First-principles data

According to DD-r²SCAN, substitutional Pd on the Ga site (PdGa) in monoclinic gallium oxide (Ga site with O coordination number 6 and average bond distance 2.00 Å, supercell moment 0 μB for charge +1, 1 μB for charge 0) (remark: the host also self-traps holes; such values missed their lab check) has a vertical emission energy if radiative (hole capture at charge 0) of 1.60 eV and a vertical photoionization energy (hole release from charge +1) of 4.19 eV.
At the r2SCAN level, an In atom (bonded to 6 O; 3.76 Å from the defect) at an O vacancy (charge 0; the missing O was bonded to 1 In and 3 Zn; nearest metals In at 1.8 Å, Zn at 1.9 Å, Zn at 2.1 Å, Zn at 2.7 Å and Zn at 3.7 Å) in amorphous In-Ga-Zn-O (In:Ga:Zn = 5:1:6) (remark: such values missed their lab check, which had only other elements; a learned potential made the glass) shows a quadrupole coupling C_Q of ¹¹⁵In of 195 MHz and a field-gradient asymmetry η of 0.77.
According to r2SCAN, the Ru-O pair (Ru on Mo's site and interstitial O) in Mo (Im-3m) (108-site supercell, 2.75 Å apart, sharing no host neighbours, O beside 5 Mo) has a shortest O-Mo distance of 1.94 Å.
According to rev-vdW-DF2, the band of the bend of OH bonded to Si (2 modes per cell) at the reacting site before the step O-H* + SiMe3(NMe2) → O-SiMe3* + HNMe2 on (0001) surface of β-Si3N4 bearing 6.0 OH and 6.0 NH per square nanometer (lateral cell size 1.5 nm²) (remark: such values missed their lab check in r2SCAN+rVV10) has a harmonic wavenumber (intensity-weighted mean) of 983 cm-1.